According to LAK on r²SCAN geometries, the F-43m AlSb host with tin incorporated at 1.56% of the aluminum lattice positions (2.7×10²⁰ cm⁻³) (periodic doping, neutral charge state, lattice vectors held at pristine r2SCAN+rVV10 values, SOC off) (remark: not checked against measurements) has a calculated average majority-spin in-gap impurity band energy relative to the VBM of 1.45 eV, a calculated lower edge of the majority-spin in-gap impurity band relative to the VBM of 1.18 eV, a calculated in-gap impurity band (IB) upper edge for majority spin (VBM = 0) of 1.52 eV, an electron occupancy of the in-gap impurity band in the majority-spin channel of 87 %, a Sn contribution to the majority-spin impurity band in the band gap of 20 % and a combined contribution of the sites adjacent to the Sn dopant to the spin-majority defect band in the gap of 48 %.

At the LAK on r²SCAN+rVV10 geometries level, 2H-MoSe2:Fe (P63/mmc, [Fe] = 6.7×10²⁰ cm⁻³, 4.17% of Mo sites) (no SOC, bulk layered, periodic neutral dopants at the undoped r2SCAN+rVV10 lattice constants, mm2 site) (remark: not checked against measurements; another form is close in energy, and other methods may prefer it) shows a calculated average majority-spin in-gap impurity band energy relative to the VBM of 0.64 eV, a calculated lower edge of the majority-spin in-gap impurity band relative to the VBM of 0.46 eV, a calculated in-gap impurity band (IB) upper edge for majority spin (VBM = 0) of 0.81 eV, an electron occupancy of the in-gap impurity band in the majority-spin channel of 0.0 %, a Fe contribution to the majority-spin impurity band in the band gap of 26 % and a combined contribution of the sites adjacent to the Fe dopant to the spin-majority defect band in the gap of 36 %.

According to DFT (r2SCAN), InAlP2 (P-4m2) doped with tin to 3.4×10²⁰ cm⁻³ (3.12% of the aluminum sites) (ordered alloy, periodically repeated neutral dopants, lattice constants fixed at the undoped r2SCAN values, no SOC) (remark: not checked against measurements; its carriers are neither clearly free nor bound) has a calculated average majority-spin in-gap impurity band energy relative to the VBM of 1.83 eV, a calculated lower edge of the majority-spin in-gap impurity band relative to the VBM of 1.60 eV, a calculated in-gap impurity band (IB) upper edge for majority spin (VBM = 0) of 1.90 eV, an electron occupancy of the in-gap impurity band in the majority-spin channel of 86 %, a Sn contribution to the majority-spin impurity band in the band gap of 29 % and a combined contribution of the sites adjacent to the Sn dopant to the spin-majority defect band in the gap of 45 %.

At the TASK on r²SCAN geometries level, the F-43m InP host with hafnium incorporated at 3.12% of the indium lattice positions (6.1×10²⁰ cm⁻³) (periodic doping, neutral charge state, lattice vectors held at pristine r2SCAN+rVV10 values, SOC off) (remark: not checked against measurements) shows a calculated average majority-spin in-gap impurity band energy relative to the VBM of 1.89 eV, a calculated lower edge of the majority-spin in-gap impurity band relative to the VBM of 1.85 eV, a calculated in-gap impurity band (IB) upper edge for majority spin (VBM = 0) of 1.93 eV, an electron occupancy of the in-gap impurity band in the majority-spin channel of 69 %, a Hf contribution to the majority-spin impurity band in the band gap of 58 % and a combined contribution of the sites adjacent to the Hf dopant to the spin-majority defect band in the gap of 6 %.

At the DFT (r2SCAN) level, Tl-doped 3C-SiC (F-43m) with 3.12% of the Si sites substituted (1.5×10²¹ cm⁻³) (periodically doped with neutral impurities, r2SCAN cell parameters from before doping, excluding SOC) (remark: not checked against measurements; its carriers are neither clearly free nor bound; the valence band edge is ill-defined) shows a calculated average majority-spin in-gap impurity band energy relative to the VBM of 0.09 eV, a calculated lower edge of the majority-spin in-gap impurity band relative to the VBM of -0.04 eV, a calculated in-gap impurity band (IB) upper edge for majority spin (VBM = 0) of 0.20 eV, an electron occupancy of the in-gap impurity band in the majority-spin channel of 98 %, a Tl contribution to the majority-spin impurity band in the band gap of 12 % and a combined contribution of the sites adjacent to the Tl dopant to the spin-majority defect band in the gap of 29 %.

According to LAK on r²SCAN+rVV10 geometries, 2H-phase MoSe2 (P63/mmc) with 6.25% substitution of F for Se (dopant density 2.0×10²¹ cm⁻³) (3D bulk layered phase, charge-neutral ordered dopants, undoped r2SCAN+rVV10 cell, dopant site with only a mirror plane (m), no spin-orbit) (remark: not checked against measurements; another form is close in energy, and other methods may prefer it) has a calculated average majority-spin in-gap impurity band energy relative to the VBM of 0.17 eV, a calculated lower edge of the majority-spin in-gap impurity band relative to the VBM of 0.02 eV, a calculated in-gap impurity band (IB) upper edge for majority spin (VBM = 0) of 0.37 eV, an electron occupancy of the in-gap impurity band in the majority-spin channel of 100 %, a F contribution to the majority-spin impurity band in the band gap of 6 % and a combined contribution of the sites adjacent to the F dopant to the spin-majority defect band in the gap of 74 %.

According to LAK on r²SCAN geometries, crystalline silicon (Fd-3m) doped to 1.5×10²¹ cm⁻³ with substitutional manganese (3.12 atomic percent) (periodically doped with neutral impurities, r2SCAN cell parameters from before doping, excluding SOC) (remark: not checked against measurements; its carriers are neither clearly free nor bound; the valence band edge is ill-defined) has a calculated average majority-spin in-gap impurity band energy relative to the VBM of 0.47 eV, a calculated lower edge of the majority-spin in-gap impurity band relative to the VBM of 0.07 eV, a calculated in-gap impurity band (IB) upper edge for majority spin (VBM = 0) of 0.99 eV, an electron occupancy of the in-gap impurity band in the majority-spin channel of 33 %, a Mn contribution to the majority-spin impurity band in the band gap of 32 % and a combined contribution of the sites adjacent to the Mn dopant to the spin-majority defect band in the gap of 30 %.